SiO2 on polar-face GaN, O atom (bonded to 1 Si at 1.64 Å and 2 Ga at 1.94 to 2.10 Å; 0.6 Å into the amorphous SiO2 from the interface at the Ga face (0001) of GaN) in a stack | r2SCAN ΔSCF on HSE06 geometries (remark: atoms' shifts narrowly missed their lab check; one small model of the interface) | O 1s chemical shift from the average binding energy in the bulk-like region of the amorphous SiO2: -0.75 eV
clean (110) facet of Mo, reaction Hf(NEtMe)4 → C12H31HfN4* + H* (by C-H scission; Hf(NEtMe)4 = tetrakis(ethylmethylamido)hafnium), 10 Pa gas pressure, 1.12 nm² cell | transition-state theory on optB88-vdW//r2SCAN+rVV10 (remark: r2SCAN+rVV10 missed its lab check on sticking probabilities; crowded by its periodic images) | Arrhenius activation energy at 250 °C, relative to the adsorbed state: 0.38 eV | log10[k(250 °C)/s⁻¹] for the adsorbed precursor state reacting: 9.7 | log10 of the reverse rate constant in s⁻¹ at 250 °C: 5.2 | log10 of the reactive sticking coefficient at 250 °C: 0.0
Si-H cleavage reaction between F⁻(aq) and the Si(GeH3)(SiH3)(OH)-H cluster model of SiGe, 1 M etchant, 3 more waters treated explicitly, associative channel | ωB97M-V/C-PCM//B3LYP-D4 (remark: this method missed its lab check; the change with temperature is unreliable) | lg(k/s⁻¹) per bond from Eyring theory at 80 °C and c(etchant) = 1 mol/L: 0.1
gas-phase reaction CrO2Me2 → CrO2Me + Me | a collision-limit estimate on r2SCAN-D4//PBE0-D3(BJ) (remark: not checked against measurements) | log10 of an upper bound on the high-pressure rate constant in s⁻¹ at 200 °C: -7.6 | log10 of an upper bound on the high-pressure rate constant in s⁻¹ at 300 °C: -3.0 | log10 of an upper bound on the high-pressure rate constant in s⁻¹ at 400 °C: 0.1
cubic rocksalt (B1) GaN with calcium and zirconium substituting 25% and 25% of the cations, respectively, zero stress, one Ga24Ca12Zr12N48 special quasirandom structure (SQS) | r2SCAN+rVV10 | average effective coordination number of N: 4.2 | mean N bond length: 2.133 Å
amorphous InGaZnO4 (cooled at 270 K/ps), O atom (bonded to 3 In and 1 Zn; 2.89 Å from the defect) at an O vacancy (charge +2; the missing O was bonded to 2 In and 2 Zn; nearest metals In at 2.4 Å, Zn at 2.4 Å, In at 2.4 Å, Zn at 2.5 Å and Zn at 3.2 Å) | LAK on r2SCAN geometries (remark: such values missed their lab check; a learned potential made the glass) | ¹⁷O NMR quadrupolar coupling parameter C_Q: 3.36 MHz
reaction Mo((CH3)3CN)2(N(CH3)2)2(NH3)* → Mo((CH3)3CN)2(HN(CH3)2)(N(CH3)2)(NH2)* on Mo/N-terminated β-Mo2N(001) | r2SCAN+rVV10//rev-vdW-DF2 (remark: the same calculation in rev-vdW-DF2 missed its lab check; the program warned about an electronic state; only an estimate, as no saddle converged; further bonds break past the saddle) | barrier height from the adsorbed reactant to the transition state: 1.16 eV
amorphous GaZnO_x (Ga/Zn = 1/1), O atom (bonded to 3 Ga and 1 Zn at 1.89 to 2.01 Å), quenched structure 2, no defects | r²SCAN (remark: such values missed their lab check; a learned potential made the glass) | ¹⁷O NMR quadrupolar coupling parameter C_Q: 2.77 MHz | quadrupolar asymmetry: 0.84
single interstitial Cu atom in a-Al2SiO5, total charge -1, E_F halfway between the band edges, sample mean over cells with the metal at each cell's lowest-energy site | PBEsol on r2SCAN geometries (remark: not checked against measurements; a learned potential made the glass) | solution energy referenced to bulk Cu: 3.39 eV | solution energy relative to a free Cu atom: -0.69 eV
Al2SrH2 [P-3m1], crystal structure from r2SCAN | LAK (remark: its Fermi surface is small, so slight doping could change this greatly) | product of bulk resistivity and electron mean free path for current along a, with constant mean free path: 167 ×10⁻¹⁶ Ω m² | resistivity–mean free path product for transport along c, constant-λ approximation: 227 ×10⁻¹⁶ Ω m² | ρ×λ figure of merit (constant mean free path, from the isotropic average of the conductivity tensor): 184 ×10⁻¹⁶ Ω m²
Cl-passivated 2×1 Si(100) surface with each dimer atom capped by a single Cl, one impact of a neutral 15 eV Ar atom, incident along the normal, aimed at a point 0.1 Å from the highest Si atom, on a line that passes 0.75 Å from Cl 1.9 Å above the top and 0.10 Å from Si at the top, slab at 0 K | r2SCAN molecular dynamics (remark: not checked against measurements; one trajectory, not a mean) | number of the slab's bonds left broken (between the atoms that remain, after relaxing): 4 | number of new bonds in the slab (between the atoms that remain, after relaxing): 3
single gas-phase pair of neutral Li and Sb atoms, state: lowest found, energy reference: free atoms | scalar-relativistic Hartree-Fock (remark: not checked against measurements) | two-body interaction energy at 0.8 Å separation: 86.34 eV | two-body interaction energy at 0.9 Å separation: 55.53 eV | two-body interaction energy at 1 Å separation: 36.90 eV | two-body interaction energy at 1.1 Å separation: 25.39 eV | two-body interaction energy at 1.2 Å separation: 18.07 eV | two-body interaction energy at 1.3 Å separation: 13.25 eV
an isolated pair of neutral Ne and V atoms, lowest electronic state found, relative to the separate atoms | scalar-relativistic CCSD(T) (remark: not checked against measurements) | two-body interaction energy at 0.9 Å separation: 69.58 eV | two-body interaction energy at 1 Å separation: 46.69 eV | two-body interaction energy at 1.1 Å separation: 30.67 eV | two-body interaction energy at 1.2 Å separation: 19.58 eV | two-body interaction energy at 1.3 Å separation: 12.39 eV | two-body interaction energy at 1.4 Å separation: 7.856 eV
HCl adsorbed on Rh(111) precovered with 6.0 N per nm², 1.01 nm² cell | rev-vdW-DF2 (remark: this method missed its lab check on clean surfaces; the layer has a lower arrangement that the search missed) | ΔE_ads (negative for stable adsorption): -0.54 eV | weakening of adsorption relative to the clean surface (positive if weaker): -0.22 eV
*AlBrCl3 → *AlBrCl2 + *Cl on Al3Ta(110) (Al-terminated) | RPBE//rev-vdW-DF2 (remark: this method puts whole depositions too far uphill) | reaction energy at infinite separation of the adsorbed species: -0.34 eV
interstitial N at the coincidence interface of C54 TiSi2(001) with Ru(0001), one solute atom every 0.79 nm², ruthenium strained 2% and 1.4% to fit a 1:3 ratio of surface cells at 29.9° rotation, in the setting with a shortest and c longest | r²SCAN (remark: not checked against measurements; an idealized interface, with no sites tried inside the Ru; the conductor would break within itself first) | fracture-surface segregation energy of an interstitial solute relative to bulk TiSi2, solute on the TiSi2 side (negative if bound): -2.27 eV
clean (0001) facet of Ru, reaction [C4H7O]* + Hf(OtBu)4 → OtBu* + [C4H7O]Hf(OtBu)3* (Hf(OtBu)4 = tetrakis(tert-butoxo)hafnium) at a full inhibitor layer of butanal (bound by butanal → C4H7O* + ½ H2; 3.8 per nm²), 10 Pa gas pressure, 1.57 nm² cell | transition-state theory on optB88-vdW//r2SCAN+rVV10 (remark: not checked against measurements; from a constrained structure, not a true saddle; the final products' energy is unknown; with estimated vibrations) | log₁₀ of the net reaction rate per surface site (s⁻¹) at 150 °C, side reactions ignored: -30.7 | log₁₀ of the net reaction rate per surface site (s⁻¹) at 250 °C, side reactions ignored: -25.9 | log₁₀ of the net reaction rate per surface site (s⁻¹) at 350 °C, side reactions ignored: -22.5
In4Rb [I4/mmm], crystal structure from r2SCAN | r²SCAN | specific Sharvin conductance, (001) plane: 0.190 ×10¹⁵ S/m² | specific Sharvin conductance, (100) plane: 0.404 ×10¹⁵ S/m² | specific Sharvin conductance, (110) plane: 0.379 ×10¹⁵ S/m² | specific Sharvin conductance, (101) plane: 0.386 ×10¹⁵ S/m² | specific Sharvin conductance, (111) plane: 0.369 ×10¹⁵ S/m²
one He atom on free-standing monolayer 1T-HfS2 with one S vacancy in the upper face, at the TS for diffusion through the layer | r2SCAN+rVV10 | highest harmonic vibrational frequency of the guest (sheet fixed): 700 cm⁻¹ | 2nd highest harmonic vibrational frequency of the guest (sheet fixed): 694 cm⁻¹ | imaginary frequency along the reaction coordinate with the sheet fixed: 423 cm⁻¹
lone Mo adatom on the Mg-alloyed Ta(110) surface, with Mg in 25% of top-layer sites | r2SCAN+rVV10 (remark: the adatom is metastable, as it's lower once it enters or rearranges the surface; the added element's arrangement is assumed) | adatom–surface-atom exchange energy: -2.210 eV
amorphous GaZnO_x (Ga/Zn = 1/5), O atom (neighbours Zn at 1.91 Å (which has 4 O), Zn at 1.96 Å (4 O), Zn at 2.01 Å (4 O), Zn at 2.02 Å (4 O); 3.06 Å from the defect) at an O vacancy (charge +1; the missing O was bonded to 4 Zn; nearest metals Zn at 2.0 Å, Zn at 2.0 Å, Zn at 2.1 Å, Zn at 2.2 Å and Zn at 2.8 Å) | r²SCAN (remark: not checked against measurements; a learned potential made the glass; it may ionize in a larger cell; this form is never the stable one in HSE06) | ¹⁷O Fermi contact term: -50.3 MHz | smallest-magnitude ¹⁷O A-tensor principal component: -44.1 MHz | intermediate-magnitude principal value of the ¹⁷O hyperfine tensor: -44.2 MHz | ¹⁷O HFC tensor principal value of greatest magnitude: -62.5 MHz
layered hexagonal (held flat) ZnO with Mg on 16.7% of the cation sites, clamped to the wurtzite phase's (0001) plane at -3% biaxial strain, one quasi-random Zn40Mg8O48 cell | r2SCAN+rVV10 | average effective coordination number of Zn: 3.3 | mean Zn bond length: 1.879 Å | average effective coordination number of Mg: 4.1 | mean Mg bond length: 1.941 Å | average effective coordination number of O: 3.3 | mean O bond length: 1.886 Å
the gas-phase reaction GaH3(NMe3) → GaH3 + NMe3 | a collision-limit estimate on r2SCAN-D4//PBE0-D3(BJ) (remark: not checked against measurements) | log10 of an upper bound on the high-pressure rate constant in s⁻¹ at 200 °C: 5.5 | log10 of an upper bound on the high-pressure rate constant in s⁻¹ at 300 °C: 7.6 | log10 of an upper bound on the high-pressure rate constant in s⁻¹ at 400 °C: 9.0
bare W(110), HfCl4 adsorbed on a full inhibitor layer of acetic acid (bound by AcOH → C2H3O2* + ½ H2; 7.4 per nm²), 1.48 nm² cell | transition-state theory on optB88-vdW//r2SCAN+rVV10 (remark: not checked against measurements; with estimated vibrations) | Arrhenius activation energy for molecular desorption (250 °C): 0.94 eV | decadic logarithm of the molecular desorption rate constant in s⁻¹ at 150 °C: 7.1 | decadic logarithm of the molecular desorption rate constant in s⁻¹ at 250 °C: 9.3 | decadic logarithm of the molecular desorption rate constant in s⁻¹ at 350 °C: 10.7
wurtzite AlN with Gd on 16.7% of the cation sites, (0001) film at -3% biaxial strain, one quasi-random Al40Gd8N48 cell, lowest unconstrained path found for polarization reversal in 48 formula units | r2SCAN+rVV10 (remark: not checked against measurements) | ferroelectric switching energy barrier: 64.1 meV per formula unit
tetragonal P4mm BaTiO3(001) ferroelectric capacitor with Pt(001) electrodes under short-circuit boundary conditions, 16 cation planes thick, ending in TiO2 below and BaO above, fcc Pt strained to fit the film, abrupt single-domain model, polarized toward the top interface | HSE06 band edges on the r2SCAN+rVV10 line-up (remark: this method missed its lab check) | electron barrier height for polarization directed away from the interface: 0.85 eV | electron barrier height for polarization directed toward the interface: 1.46 eV | E_F − E_V at the interface that the polarisation points away from: 2.49 eV | E_F − E_V at the interface that the polarisation points towards: 1.89 eV
single gas-phase pair of neutral Cl and Zn atoms, spin-polarized (unrestricted), lowest state found | scalar-relativistic r2SCAN | N↑ − N↓ at 1.1 Å separation: 1 | N↑ − N↓ at 1.2 Å separation: 1 | N↑ − N↓ at 1.3 Å separation: 1 | N↑ − N↓ at 1.4 Å separation: 1 | N↑ − N↓ at 1.5 Å separation: 1 | N↑ − N↓ at 1.6 Å separation: 1
hydroxylated anatase TiO2(001), with 4.7 terminal OH per nm², reaction O-Ti(OiPr)3* + H2O → O-Ti(OH)(OiPr)2* + iPrOH (co-reactant's ligand exchange; following O-H* + Ti(OiPr)4 → O-Ti(OiPr)3* + iPrOH; the grafted Ti is bonded to one O and one OH of the surface), 1.28 nm² cell | ωB97M-V//r2SCAN+rVV10 (remark: not checked against measurements) | adsorption energy prior to reaction, negative for binding: -0.57 eV | reaction energy ΔE, separated reactants → separated products, at the most favorable site found: -0.06 eV
Al(CH3CH(CH2)CH3)2Br* → Al(CH3CH(CH2)CH3)2* + Br* on the Al/Sc-terminated Al3Sc(111) surface | harmonic transition-state theory on optB88-vdW//rev-vdW-DF2 (remark: the same calculation in rev-vdW-DF2 missed its lab check on barriers; no saddle, as the path falls straight to the products) | log10(k_1/s⁻¹), forward step, T = 200 °C: 12.3 | log10(k_1/s⁻¹), forward step, T = 300 °C: 12.4 | log10(k_1/s⁻¹), forward step, T = 400 °C: 12.5 | log10 of the site-normalized backward rate constant in s⁻¹ at unit coverages, 300 °C: 10.7 | log10 of the reactive sticking coefficient at 300 °C: 0.0
amorphous SiO2 surface with an OH density of 4.1 nm⁻², etch step (*O)3Si(OH) + HF(g) + H2O(g) → (*O)3SiF + H2O(g) + H2O(g) (HF replacing OH, with H2O as the proton's relay), Si site with initial Si–O bond lengths of 1.59, 1.61, 1.64 and 1.65 Å, cell area 1.45 nm² | transition-state theory on ωB97M-V//r2SCAN+rVV10 with a CCSD(T) cluster correction (remark: r2SCAN+rVV10 missed its lab check on barriers; one patch of a glass that a learned potential made; one site of one small amorphous model; the surface is metastable, as it has a lower form) | log10 of the surface reaction rate constant in s⁻¹ at 25 °C, from the adsorbed state: -9.9 | log10 of the surface reaction rate constant in s⁻¹ at 250 °C, from the adsorbed state: -0.6 | log10 of the surface reaction rate constant in s⁻¹ at 600 °C, from the adsorbed state: 4.3
cubic yttrium sesquioxide [Ia-3], Er dopant on an Y site, substitutional on Wyckoff letter d (multiplicity 24), surrounded by 6 oxygen atoms averaging 2.28 Å away | r²SCAN (remark: may be far off, from a poor partition) | net atomic charge of Er from Bader analysis, defect charge state 0: 2.17 e
tetragonal P42/nmc HfO2 with Tm substituting 12.5% of the cation sites and charge-compensating vacancies on 3.12% of the O sites, zero stress, one Hf28Tm4O62 special quasirandom structure (SQS) | r²SCAN (remark: not checked against measurements; the tetragonal cell is distorted, and is tetragonal only on average; the cell is held, and may deform if free; nearer to cubic than to tetragonal) | ⟨ε_∞⟩: 4.62